Simulation summary

| compound | system | theory | remark | harmonic wavenumber (intensity-weighted mean) [cm-1] |
|---|---|---|---|---|
| Q³ α-cristobalite SiO2(101) surface (4.9 SiOH nm⁻²) | band of the Si-O stretch of OH bonded to Si (mixed with the bend of OH bonded to Si; motion of the slab's own bonds; 5 modes per cell) at the reacting site before the step Y-O-H* + HfCl4 → Y-O-HfCl3* + HCl (earlier: YCp3 binds at O-H and loses Cp as CpH, then H2O replaces the grafted group's Cp with OH, releasing CpH (twice)), 1.6 nm² cell | rev-vdW-DF2 | such values missed their lab check in r2SCAN+rVV10; one OH had gained or lost an atom beforehand, which the equation doesn't show | 904 |